Calculated properties

formula, space group, method, remark, enthalpy of mixing ΔH_mix from the Imm2 end members Al3B2As5 and In3B2As5 [meV/atom]
Al2InB2As5, Cm, PBEsol+D3(BJ), doubtful: it includes the strain energy of another functional's geometry, 4.227